First-principles data

Compound & Case & Method & Result \\
\hline
gaseous Zr(NEt2)⁻ & triplet, anion of: (diethylamido)zirconium & ωB97X-D3(BJ) & ZPE 3.738 eV \\
gaseous SiMe(OEt)3 & name: triethoxy(methyl)silane & ωB97X-D3(BJ) & ZPE 6.887 eV \\
gaseous ZnCl2(AsH3) & name: (arsine)dichlorozinc & ωB97X-D3(BJ) & ZPE 0.732 eV; lowest harmonic frequency 24 cm⁻¹; largest harmonic wavenumber 2352 cm⁻¹ \\
gaseous AuO & name: gold monoxide & ωB97X-D3(BJ) & ZPE 0.035 eV; harmonic frequency 560 cm⁻¹ \\
gaseous Ni(allyl)2⁺ & doublet, cation of: bis(allyl)nickel & ωB97X-D3(BJ) & ZPE 3.896 eV \\
gaseous CF3CHF⁺ & singlet, cation of: 1,2,2,2-tetrafluoroethyl radical & ωB97X-D3(BJ) & ZPE 0.898 eV; lowest harmonic frequency 38 cm⁻¹; largest harmonic wavenumber 3123 cm⁻¹ \\
gaseous Ir(CO)⁺ & triplet, cation of: carbonyliridium & ωB97X-D3(BJ) & ZPE 0.221 eV \\
gaseous Mo(NCMe)2 & name: bis(acetonitrile)molybdenum & ωB97X-D3(BJ) & ZPE 2.544 eV \\